Simulation summary

At the derived from HSE06, and from the study of doping limits (r²SCAN, against HSE06's band edges) level, BeCdGe2P4 [I-4] shows an energy difference between the n-type and p-type doping limits of 1.30 eV.